Computed values

r2SCAN gives Ga3 Pt5 [Cmmm] a lowest antisite pair formation energy of 0.87 eV.
r2SCAN predicts that Ge1 In2 Te1 [I-42d] has a lowest antisite pair formation energy of 0.53 eV.
r2SCAN gives orthorhombic MnFeP [Pnma] a lowest antisite pair formation energy of 0.69 eV.
r2SCAN predicts that Au3 Y7 [P63mc] (remark: another defect is cheaper) has a lowest antisite pair formation energy of 1.48 eV.